First-principles data

With HSE06 ΔSCF on r²SCAN+rVV10 geometries, we obtain for a Cl atom (bonded to Ta; accepting an H bond from N; one of 4 alike) of intact adsorbed TaCl5 on β-Si3N4(0001) (6.0 NH2/nm², 6.0 NH/nm²) (adsorbate coverage of 0.67 per nm²) (remark: not checked against measurements; a bond of the surface opens) a ΔBE Cl 2p3/2 vs. gaseous TaCl5 reference averaged over 5 Cl atoms bonded to Ta of -3.99 eV. With PBEsol ΔSCF on r²SCAN+rVV10 geometries, we obtain for a Cl atom (bonded to 2 Zr of the surface) of reacted PCl3 (split into Cl2P (on O and Zr) and Cl (on Zr)) on clean (-111)-oriented monoclinic ZrO2 surface (adsorbate coverage of 0.75 per nm²) (remark: not checked against measurements; other products may be lower) a Cl 2p3/2 binding energy shift relative to Cl bonded to P in gas-phase PCl3 of -3.03 eV. Calculations on a Cl atom (in Cl3Zr; bonded to Zr, and to Ga of the surface; one of 2 alike) of reacted ZrCl4 (split into Cl3Zr (on Ga and O) and Cl (on Ga)) on β-Ga2O3 (010) surface without adsorbates (adsorbate coverage of 0.73 per nm²) with HSE06 ΔSCF on r²SCAN+rVV10 geometries (remark: not checked against measurements; the surface is metastable, as it has a lower form; other products may be lower) yield a Cl 2p3/2 binding energy shift relative to Cl bonded to Zr in gas-phase ZrCl4 of -1.35 eV. With r²SCAN ΔSCF on r²SCAN+rVV10 geometries, we obtain for a Cl atom (bonded to Zr, and to 2 Hf of the surface) of intact adsorbed ZrCl4 on amorphous HfO2 with 6.7 F atoms/nm² (adsorbate coverage of 0.84 per nm²) (remark: not checked against measurements; one small patch, and a learned potential made the glass; the surface is metastable, as it has a lower form; a bond of the surface opens) a Cl 2p3/2 binding energy shift relative to Cl bonded to Zr in gas-phase ZrCl4 of -0.99 eV, a Cl 2p3/2 BE shift, initial-state part (reference: Cl bonded to Zr in gas-phase ZrCl4) of 0.23 eV and a final-state term of ΔBE(Cl 2p3/2) vs. gas-phase ZrCl4 (reference Cl bonded to Zr) of -1.22 eV. With HSE06 ΔSCF on r²SCAN+rVV10 geometries, we obtain for a Cl atom (bonded to Si, and to Al of the surface) of intact adsorbed SiMe3Cl on pristine am-Al2O3 surface (adsorbate coverage of 0.90 per nm²) (remark: not checked against measurements; one small patch, and a learned potential made the glass; at best metastable, as a reacted form is lower) a core-level shift (CLS) of Cl 2p3/2 with respect to Cl bound to Si in the free chlorotrimethylsilane molecule of 1.06 eV. With r²SCAN ΔSCF on r²SCAN+rVV10 geometries, we obtain for a Cl atom (bonded to Si of the surface) of reacted BCl3 (split into BCl2 (on Si) and Cl (on Si)) on bare Si(111), with adatoms and rest atoms (2×2) (coverage 0.65 per nm²) (remark: not checked against measurements; the real surface's full reconstruction is left out; other products may be lower) a Cl 2p3/2 binding energy shift relative to Cl bonded to B in gas-phase BCl3 of -2.85 eV, a Cl 2p3/2 BE shift, initial-state part (reference: Cl bonded to B in gas-phase BCl3) of -0.45 eV and a final-state term of ΔBE(Cl 2p3/2) vs. gas-phase BCl3 (reference Cl bonded to B) of -2.40 eV. Calculations on a Cl atom (bonded to Nb; Cl-Nb 2.26 Å) of intact adsorbed NbCl5 on amorphous SiO2 surface with OH at an areal density of 4.1 nm⁻² (adsorbate coverage of 0.69 per nm²) with r²SCAN ΔSCF on r²SCAN+rVV10 geometries (remark: not checked against measurements; one small patch, and a learned potential made the glass; the surface is metastable, as it has a lower form) yield a ΔBE Cl 2p3/2 vs. gaseous NbCl5 reference averaged over 5 Cl atoms bonded to Nb of -0.78 eV, an initial-state Cl 2p3/2 core-level shift vs. Cl bonded to Nb in gas-phase NbCl5, averaged over 5 such atoms of -0.14 eV and a final-state (screening) contribution to the Cl 2p3/2 binding-energy shift relative to Cl bonded to Nb in gaseous NbCl5, averaged over 5 such atoms of -0.64 eV.